Q: What does CCSD(T)//ωB97X-D3(BJ) give for the gas-phase dissociative ionization e⁻ + SiMe3(NEt2) → SiMe2(NEt2) + CH3⁺ + 2 e⁻ (remark: not checked against measurements)?
A: The Eth (thermochemical, 0 K) is 13.66 eV.

Q: What does PBE0-D3(BJ)//ωB97X-D3(BJ) give for the gas-phase dissociative electron attachment e⁻ + CF3SO3H → SO2(OH)⁻ + CF3 (parent molecule: trifluoromethanesulfonic acid) (remark: not checked against measurements)?
A: The Eth (thermochemical, 0 K) is -0.34 eV.